Simulation summary

hydroxylated monoclinic HfO2(-111), with 2.3 terminal OH and 2.3 bridging OH per nm², C atom (bonded to H and 2 N; C-N 1.33 Å) of intact adsorbed 1,2,4-triazole, coverage 0.76 per nm²
functional: PBEsol ΔSCF on r2SCAN+rVV10 geometries
remark: not checked against measurements
core-level C 1s binding-energy shift (relative to C bonded to H and 2 N in gaseous triazole, 1.32 and 1.34 Å from its heavy neighbours): -0.75 eV

Ru(0001) with a quarter monolayer of atomic oxygen adsorbed at hcp hollows in a (2×2) arrangement, C atom (bonded to 3 H and C) of intact adsorbed EtI, adsorbed at an areal density of 0.99/nm²
functional: r2SCAN ΔSCF on r2SCAN+rVV10 geometries
remark: not checked against measurements
core-level C 1s binding-energy shift (relative to C bonded to 3 H and C in gaseous EtI, after adding the adsorbate-free surface's work function): -1.09 eV
initial-state part of the C 1s shift (relative to C bonded to 3 H and C in gaseous EtI, after adding the adsorbate-free surface's work function): 0.83 eV
final-state (screening) part of the C 1s shift (relative to C bonded to 3 H and C in gaseous EtI, after adding the adsorbate-free surface's work function): -1.92 eV

Si(100)-p(2×2) (clean, buckled dimers), C atom (bonded to O and Co, and to Si of the surface) of intact adsorbed Co(CO)3(NO), adsorbed at an areal density of 0.85/nm²
functional: HSE06 ΔSCF on r2SCAN+rVV10 geometries
remark: not checked against measurements; less sure, as electrons probably drifted into a level that the hole pulls down
ΔBE(C 1s) vs. C bonded to O and Co in Co(CO)3(NO)(g): -2.80 eV

α-cristobalite SiO2(101) with 4.9 single silanols per nm², C atom (in C2H6InO3; bonded to 2 H, O and In) of the adsorbed product of the step O-InMe2* + O3 → O-InMe(CH2-OOOH)* (earlier: InMe3 binds at O-H and loses Me as CH4), coverage 0.61 per nm²
functional: PBEsol ΔSCF on r2SCAN+rVV10 geometries
remark: not checked against measurements; the product may have lower forms
chemical shift ΔEb of the C 1s core level relative to C with 3 H and one In as bonded neighbours in an isolated In(CH3)3 molecule: 1.39 eV

amorphous Al2O3 with a surface fluorine density of 7.2 nm⁻², C atom (bonded to H and 2 C) of intact adsorbed acetylacetone (enol), adsorbed at an areal density of 0.90/nm²
functional: PBEsol ΔSCF on r2SCAN+rVV10 geometries
remark: not checked against measurements; one small patch, and a learned potential made the glass; the surface is metastable, as it has a lower form
C 1s core-electron binding energy shift (ΔCEBE) from the C whose bonded neighbours are H and 2 C in gas-phase H(acac): 0.92 eV

clean Mo(110) surface, C atom (bonded to H and 2 C, and to 3 Mo of the surface; one of 2 alike) of intact adsorbed (benzene)(1,3-cyclohexadiene)ruthenium, adsorbed at an areal density of 0.89/nm²
functional: r2SCAN ΔSCF on r2SCAN+rVV10 geometries
remark: not checked against measurements; partly dissociated, with a bond stretched by over 18%
core-level C 1s binding-energy shift (relative to C bonded to H, 2 C and Ru in gaseous Ru(C6H6)(chd), 1.41, 1.42 and 2.24 Å from its heavy neighbours, after adding the adsorbate-free surface's work function): -1.24 eV
initial-state part of the C 1s shift (relative to C bonded to H, 2 C and Ru in gaseous Ru(C6H6)(chd), 1.41, 1.42 and 2.24 Å from its heavy neighbours, after adding the adsorbate-free surface's work function): 1.32 eV
final-state (screening) part of the C 1s shift (relative to C bonded to H, 2 C and Ru in gaseous Ru(C6H6)(chd), 1.41, 1.42 and 2.24 Å from its heavy neighbours, after adding the adsorbate-free surface's work function): -2.56 eV

hydroxylated wurtzite ZnO(0001) (5.6 bridging OH/nm²), C atom (bonded to H and 2 C; one of 5 alike) of intact adsorbed aniline, adsorbed at an areal density of 0.92/nm²
functional: r2SCAN ΔSCF on r2SCAN+rVV10 geometries
remark: not checked against measurements; the slab has an unscreened polarization field; a bond of the surface opens
core-level C 1s binding-energy shift (relative to C bonded to H and 2 C in gaseous aniline, 1.39 and 1.40 Å from its heavy neighbours): -1.42 eV
initial-state part of the C 1s shift (relative to C bonded to H and 2 C in gaseous aniline, 1.39 and 1.40 Å from its heavy neighbours): -0.05 eV
final-state (screening) part of the C 1s shift (relative to C bonded to H and 2 C in gaseous aniline, 1.39 and 1.40 Å from its heavy neighbours): -1.37 eV

amorphous Si3N4 with NH2 and NH surface densities of 4.3 and 4.3 nm⁻², respectively, C atom (in C6MoO6; bonded to O and Mo; 2.2 Å above the adsorbate-free surface's top heavy atom; one of 4 alike) of reacted Mo(CO)6 (turned into C6H2MoNO6 (with NH2 from the slab, on Si)), adsorbed at an areal density of 0.86/nm²
functional: HSE06 ΔSCF on r2SCAN+rVV10 geometries
remark: not checked against measurements; one small patch, and a learned potential made the glass; the surface is metastable, as it has a lower form; other products may be lower
core-level C 1s binding-energy shift (relative to C bonded to O and Mo in gaseous hexacarbonylmolybdenum): -2.64 eV

hydroxylated anatase TiO2(001) at a terminal OH coverage of 4.7 nm⁻², C atom (in C4H13N2OTi; bonded to 3 H and N; one of 4 alike) of the adsorbed product of the step O-Ti(NMe2)3* + H2O → O-Ti(NMe2)2(OH)* + HNMe2 (earlier: Ti(NMe2)4 binds at O-H and loses NMe2 as HNMe2), adsorbed at an areal density of 0.78/nm²
functional: r2SCAN ΔSCF on r2SCAN+rVV10 geometries
remark: not checked against measurements; the real surface's full reconstruction is left out; the product may have lower forms
C 1s binding energy shift relative to C bonded to 3 H and N in gas-phase TDMAT: -0.07 eV
initial-state part of the C 1s shift (relative to C bonded to 3 H and N in gaseous Ti(NMe2)4): 0.72 eV
final-state (screening) part of the C 1s shift (relative to C bonded to 3 H and N in gaseous Ti(NMe2)4): -0.79 eV

hydroxylated m-ZrO2(-111) slab with 4.5 bridge-bonded OH per nm² of surface, C atom (in C7H12NOZr; bonded to 3 H and N; one of 2 alike) of the adsorbed product of the step O-Zr(C5H5)(NMe2)2* + H2O → O-Zr(C5H5)(NMe2)(OH)* + HNMe2 (earlier: ZrCp(NMe2)3 binds at O-H and loses NMe2 as HNMe2), adsorbed at an areal density of 0.75/nm²
functional: HSE06 ΔSCF on r2SCAN+rVV10 geometries
remark: not checked against measurements; the product may have lower forms
C 1s core-level shift relative to C bonded to 3 H and N in gas-phase ZrCp(NMe2)3: -0.82 eV

bare TiSi2 (001) substrate (C54 phase), C atom (bonded to 3 H and N; one of 8 alike) of intact adsorbed Hf(NMe2)4, adsorbed at an areal density of 0.64/nm²
functional: r2SCAN ΔSCF on r2SCAN+rVV10 geometries
remark: not checked against measurements; the thin slab distorts; the surface is metastable, as it has a lower form
chemical shift of the carbon 1s binding energy relative to C with 3 H and one N as neighbours in TDMAH vapour, with the surface's pre-adsorption work function added: -1.51 eV
initial-state term of the carbon 1s core-level shift (CLS) after adding the adsorbate-free surface's work function, taking carbon bonded to 3 H and N in an isolated Hf[N(CH₃)₂]₄ molecule as zero: 0.59 eV
final-state (screening) part of the C 1s shift (relative to C bonded to 3 H and N in gaseous Hf(NMe2)4, after adding the adsorbate-free surface's work function): -2.10 eV

bare W(110), C atom (in C5MoO5; bonded to O and Mo, and to 3 W of the surface; one of 2 alike) of reacted Mo(CO)6 (split into C5MoO5 (on W) and CO (on W)), coverage 0.88 per nm²
functional: r2SCAN ΔSCF on r2SCAN+rVV10 geometries
remark: not checked against measurements; other products may be lower
chemical shift ΔEb of the C 1s photoelectron line after adding the work function of the surface without adsorbates, taking C attached to O and Mo in gas-phase Mo hexacarbonyl as zero: -4.12 eV
initial-state part of the C 1s shift (relative to C bonded to O and Mo in gaseous hexacarbonylmolybdenum, after adding the adsorbate-free surface's work function): -0.56 eV
final-state (screening) part of the C 1s shift (relative to C bonded to O and Mo in gaseous hexacarbonylmolybdenum, after adding the adsorbate-free surface's work function): -3.56 eV

amorphous InGaZnO4 bearing 6.9 OH groups per square nanometer, C atom (in C2H6Ga; bonded to 3 H and Ga; one of 2 alike) of reacted GaMe3 (split into C2H6Ga (on O) and CH3 (on Ga)), adsorbed at an areal density of 0.86/nm²
functional: r2SCAN ΔSCF on r2SCAN+rVV10 geometries
remark: not checked against measurements; one small patch, and a learned potential made the glass; the surface is metastable, as it has a lower form; other products may be lower
C 1s core-level shift (CLS) referenced to C with 3 H and one Ga as bonded neighbors in the free TMGa molecule: -1.01 eV
initial-state part of the C 1s shift (relative to C bonded to 3 H and Ga in gaseous GaMe3): -0.05 eV
final-state (screening) part of the C 1s shift (relative to C bonded to 3 H and Ga in gaseous GaMe3): -0.96 eV

Si0.5Ge0.5(100)-2×1 with 1 ML of H (one on every dimer atom), C atom (in C4H9O; bonded to 3 H and C) of reacted butanal (turned into C4H9O (with H from the slab, on Si)), adsorbed at an areal density of 0.82/nm²
functional: HSE06 ΔSCF on r2SCAN+rVV10 geometries
remark: not checked against measurements; one random arrangement of the alloy; other products may be lower
core-level C 1s binding-energy shift (relative to C bonded to 3 H and C in gaseous butanal): -1.38 eV

SiO2 on the polar planes of SiC (4H polytype), C atom (bonded to 1 C at 1.48 Å and 4 Si at 1.70 to 2.06 Å; 2.4 Å from the defect's centre; 4.0 Å into the 4H-SiC from the interface at the C face (000-1) of 4H-SiC) at interstitial C (charge -2; 5.9 Å into the 4H-SiC from the interface at the C face (000-1) of 4H-SiC) in a stack
functional: PBEsol ΔSCF on HSE06 geometries
remark: atoms' shifts narrowly missed their lab check; one small model of the interface; includes a wider rearrangement of the stack; atoms move off their sites
C 1s XPS chemical shift from the mean binding energy in the defect-free 4H-SiC interior: -2.16 eV
C 1s ΔBE (initial-state part, ref. mean BE inside 4H-SiC without the defect): -1.96 eV
final-state contribution to the C 1s core-level shift relative to the mean line inside defect-free 4H-SiC: -0.20 eV

bare CoSi2(111), ending in a Si-Co-Si trilayer, C atom (bonded to H and 2 C, and to Si and Co of the surface; one of 6 alike) of intact adsorbed benzene, coverage 0.91 per nm²
functional: RPBE ΔSCF on r2SCAN+rVV10 geometries
remark: not checked against measurements
core-level C 1s binding-energy shift (relative to C bonded to H and 2 C in gaseous C6H6, after adding the adsorbate-free surface's work function): -0.35 eV

diamond (carbon), Mg-H pair (Mg_{C}–H_{i}), charge -1, atom: C with 3 C at 1.46 to 1.53 Å and 1 Mg at 1.78 Å, 1.8 Å from the defect
functional: PBEsol ΔSCF on r2SCAN geometries
remark: such values missed their lab check
ΔEB(C 1s) relative to the perfect crystal: -3.74 eV

Ge(100)-p(2×2) (clean, buckled dimers), C atom (bonded to 3 H and C; one of 2 alike) of intact adsorbed iPrOH, adsorbed at an areal density of 0.78/nm²
functional: r2SCAN ΔSCF on r2SCAN+rVV10 geometries
remark: not checked against measurements
core-level C 1s binding-energy shift (relative to C bonded to 3 H and C in gaseous iPrOH): -0.74 eV
initial-state part of the C 1s shift (relative to C bonded to 3 H and C in gaseous iPrOH): 1.04 eV
final-state (screening) part of the C 1s shift (relative to C bonded to 3 H and C in gaseous iPrOH): -1.78 eV

bare Co(0001), C atom (in C4H9S; bonded to 3 H and C) of reacted BuSH (split into C4H9S (on Co) and H (on Co)), coverage 1.19 per nm²
functional: r2SCAN ΔSCF on r2SCAN+rVV10 geometries
remark: not checked against measurements; other products may be lower; the hole is probably overscreened in this small cell
core-level C 1s binding-energy shift (relative to C bonded to 3 H and C in gaseous BuSH, after adding the adsorbate-free surface's work function): -1.11 eV
final-state (screening) part of the C 1s shift (relative to C bonded to 3 H and C in gaseous BuSH, after adding the adsorbate-free surface's work function): -1.82 eV